CdZn5Se3S3 (No. 1) by HSE06 → average volume per atom 22 Å³ per atom
yttrium aluminum nitride (Y6Al2N) (No. 225) by anisotropic Eliashberg theory in PBEsol → Tc obtained by solving the anisotropic Eliashberg equations 0.6 K